Computed values

PBEsol+D3(BJ) predicts that w-BN [P63mc] (under uniaxial strain of -3% in the [0001] direction) has a minimum optical phonon frequency ω_min at the Γ point (imaginary modes negative) of 468.2 cm^-1 and an orientationally averaged electronic relative permittivity εr,∞ of 4.601. Experimentally, unstrained BN (cubic, F-43m) has an electronic permittivity of 4.5 (300 K).